Calculated properties

YScGaN₃ (P3m1), carbon atom occupying a nitrogen lattice site (CN) (next to 3 Ga and 3 Sc), 1 in 12 by PBE+D2 (remark: doubtful) → net spin magnetic moment per cell 0.949 μB
TaMoCo6 (P4/mmm), Re substituting for Mo, 1 in 4 by DFT-PBE (remark: doubtful) → net spin magnetic moment per cell 6.318 μB
Hf₂ZrTiO₈ (I4̄), neutral hydrogen at an interstitial site (Hᵢ), 24-atom cell by DFT (LDA) (remark: doubtful) → net spin magnetic moment per cell 0.279 μB, maximum local spin moment 0.461 μB
sulphotsumoite (Bi₃Te₂S), neutral antisite sulfur on the bismuth sublattice (SBi) (next to 3 S), 36-atom cell by r2SCAN+D4 (remark: doubtful) → net spin magnetic moment per cell 0.333 μB, maximum local spin moment 0.028 μB
CdZn2S2Se (P3m1), In substituting for Zn (next to 3 S and 1 Se), 1 in 8 by hybrid DFT (HSE06) (remark: doubtful) → net spin magnetic moment per cell 0.500 μB, maximum local spin moment 0.151 μB
BiIn₂SbTe₆, neutral vacancy on the indium sublattice (VIn) (site 2 of 2) in a sheet, 20-atom cell by hybrid DFT (HSE06) (remark: doubtful) → net spin magnetic moment per cell 0.496 μB, maximum local spin moment 0.033 μB
In₂GaP₃ (P3m1), silicon atom occupying a phosphorus lattice site (SiP) (site 5 of 6), 4.17% Si by DFT-PBEsol (remark: doubtful) → net spin magnetic moment per cell 0.309 μB, maximum local spin moment 0.028 μB
Ga3Al4P7 (R3m), Pb substituting for Ga (site 3 of 3), 1 in 9 by DFT (LDA) (remark: doubtful) → net spin magnetic moment per cell 0.237 μB, maximum local spin moment 0.035 μB
MgZn₅O₆ (Cm), neutral vacancy on the zinc sublattice (VZn) (site 2 of 5), 36-atom cell by DFT (r2SCAN) (remark: doubtful: the moment doesn't fit the electron count, so bands are partly filled on this k-mesh) → net spin magnetic moment per cell 1.852 μB, maximum local spin moment 0.266 μB
alpha-quartz SiO₂, aluminum atom occupying a silicon lattice site (AlSi), 1 in 9 by DFT (LDA) → net spin magnetic moment per cell 1 μB, maximum local spin moment 0.112 μB
WMoSe₂S₂ (P3m1), bismuth atom occupying a sulfur lattice site (BiS) (site 2 of 4), 1 in 12 by rVV10 (remark: doubtful) → net spin magnetic moment per cell 0.477 μB, maximum local spin moment 0.063 μB
HfTiV₂O₈ (Cm), neutral vacancy on the vanadium sublattice (v_V) (5-fold site), 36-atom cell by DFT-PBEsol → net spin magnetic moment per cell 1 μB, maximum local spin moment 0.454 μB
LaYO3 (P3m1), neutral La vacancy, 30-atom cell by DFT (LDA) → net spin magnetic moment per cell 2.999 μB, maximum local spin moment 0.234 μB
Ti₂N₂O (Cc), carbon atom occupying a nitrogen lattice site (CN) (site 1 of 2), 8.33% C by mBJ → net spin magnetic moment per cell 1 μB, maximum local spin moment 0.354 μB
Mg₄AlNbO₈ (I4̄), neutral vacancy on the magnesium sublattice (VMg), 28-atom cell by SCAN → net spin magnetic moment per cell 2 μB, maximum local spin moment 0.678 μB
CdZn₂Te₃ (P3m1), neutral fluorine at an interstitial site (Fᵢ), 24-atom cell by hybrid DFT (HSE06) (remark: doubtful) → net spin magnetic moment per cell 0.000 μB, maximum local spin moment 0.000 μB